Computed values

crystal  functional  remark  result
a-(Al2O3)0.407(BaO)0.519(B2O3)0.074  r2SCAN+rVV10  a learned potential made the glass  harmonic heat capacity at 500 K 0.581 J/g·K; harmonic heat capacity at 600 K 0.607 J/g·K
a-C45N26Si21H8 (mass density 2.887 g cm⁻³)  r2SCAN+rVV10  a learned potential made the glass; the alloy has partly unmixed  harmonic heat capacity at 100 K 0.138 J/g·K; harmonic heat capacity at 150 K 0.288 J/g·K; harmonic heat capacity at 200 K 0.442 J/g·K; harmonic heat capacity at 250 K 0.588 J/g·K; harmonic heat capacity at 300 K 0.721 J/g·K; harmonic heat capacity at 400 K 0.939 J/g·K
a-(HfO2)0.576(SiO2)0.377(Ta2O5)0.047  r2SCAN+rVV10  a learned potential made the glass  harmonic heat capacity at 100 K 0.138 J/g·K; harmonic heat capacity at 150 K 0.205 J/g·K; harmonic heat capacity at 200 K 0.259 J/g·K; harmonic heat capacity at 250 K 0.302 J/g·K; harmonic heat capacity at 300 K 0.335 J/g·K; harmonic heat capacity at 400 K 0.382 J/g·K
amorphous Fe81B12Ni7  r2SCAN  a learned potential made the glass  harmonic heat capacity at 100 K 0.237 J/g·K; harmonic heat capacity at 150 K 0.332 J/g·K; harmonic heat capacity at 200 K 0.385 J/g·K; harmonic heat capacity at 250 K 0.417 J/g·K; harmonic heat capacity at 300 K 0.437 J/g·K; harmonic heat capacity at 400 K 0.459 J/g·K
a-S60As40  r2SCAN+rVV10  a learned potential made the glass  harmonic heat capacity at 500 K 0.488 J/g·K; harmonic heat capacity at 600 K 0.494 J/g·K
Cu69Hf31 metallic glass (at.%)  r2SCAN  a learned potential made the glass  harmonic heat capacity at 100 K 0.175 J/g·K; harmonic heat capacity at 150 K 0.211 J/g·K; harmonic heat capacity at 200 K 0.227 J/g·K; harmonic heat capacity at 250 K 0.235 J/g·K; harmonic heat capacity at 300 K 0.240 J/g·K; harmonic heat capacity at 400 K 0.245 J/g·K
a-(Al2O3)0.6(TiO2)0.4  r2SCAN+rVV10  a learned potential made the glass  harmonic heat capacity at 100 K 0.217 J/g·K; harmonic heat capacity at 150 K 0.386 J/g·K; harmonic heat capacity at 200 K 0.534 J/g·K; harmonic heat capacity at 250 K 0.653 J/g·K; harmonic heat capacity at 300 K 0.747 J/g·K; harmonic heat capacity at 400 K 0.873 J/g·K
Co73Sc5B22 metallic glass (at.%)  r2SCAN  a learned potential made the glass  harmonic heat capacity at 500 K 0.492 J/g·K; harmonic heat capacity at 600 K 0.501 J/g·K
a-(Ta2O5)0.385(TiO2)0.462(La2O3)0.154  r2SCAN+rVV10  a learned potential made the glass  harmonic heat capacity at 100 K 0.151 J/g·K; harmonic heat capacity at 150 K 0.223 J/g·K; harmonic heat capacity at 200 K 0.279 J/g·K; harmonic heat capacity at 250 K 0.321 J/g·K; harmonic heat capacity at 300 K 0.352 J/g·K; harmonic heat capacity at 400 K 0.393 J/g·K
a-(Al2O3)0.333(GeO2)0.667  r2SCAN+rVV10  a learned potential made the glass  harmonic heat capacity at 500 K 0.745 J/g·K; harmonic heat capacity at 600 K 0.781 J/g·K
a-Si66H34 (mass density 2.218 g cm⁻³)  r2SCAN+rVV10  a learned potential made the glass  harmonic heat capacity at 100 K 0.318 J/g·K; harmonic heat capacity at 150 K 0.492 J/g·K; harmonic heat capacity at 200 K 0.642 J/g·K; harmonic heat capacity at 250 K 0.758 J/g·K; harmonic heat capacity at 300 K 0.846 J/g·K; harmonic heat capacity at 400 K 0.963 J/g·K
a-Ge31Te37Se32 (at.%)  r2SCAN+rVV10  a learned potential made the glass  harmonic heat capacity at 100 K 0.193 J/g·K; harmonic heat capacity at 150 K 0.224 J/g·K; harmonic heat capacity at 200 K 0.239 J/g·K; harmonic heat capacity at 250 K 0.247 J/g·K; harmonic heat capacity at 300 K 0.251 J/g·K; harmonic heat capacity at 400 K 0.256 J/g·K